First-principles data

LiReO₃ [Im3̄], (100) facet, slab: large by RPBE -> adsorption energy of atomic hydrogen at the GGA-RPBE level -1.02 eV, adsorption energy of atomic chlorine at the GGA-RPBE level -1.66 eV, difference in energy of adsorption (H minus Cl) at the GGA-RPBE level 0.65 eV
Tb(SH)₃ [P6₃/m], (112̄0) facet by DFT (r2SCAN) -> surface energy γ 0.14 J/m2
Rb₄Ta₅W₁₀N₂₀ [Pmm2] by r²SCAN+rVV10 -> modulus of elasticity in shear 95 GPa, E-modulus 250 GPa
Ca9CdO10 [C2/m] by DFT (r2SCAN) -> volume per atom 13.7 Å3/atom
Li₂GdHfNb₂₀O₃₂ [P1] by DFT (r2SCAN) -> crystal density 6.26 g/cm^3, energy above the convex hull of competing phases 129 meV per atom, cohesive energy (E_coh) 6.69 eV/atom
GaVO3 [P-1], ion: H, by: interstitial, directions: 1 by a search for hops corrected in HSE06 (with a learned potential, which alone relaxed some or all structures) -> HSE06 diffusion barrier for interstitial hydrogen along the most favourable path 0.39 eV
CdZn2F6 [P42/mnm] by DFT (r2SCAN) -> crystal density 5.19 g/cm^3, energy above the convex hull of competing phases 25 meV per atom, cohesive energy (E_coh) 3.57 eV/atom
Zn47Cr15Zr2N64 [Cm], compare: mixture by RPBE against the same mixture relaxed again -> energy above the competing-phase mixture (RPBE) 15 meV per atom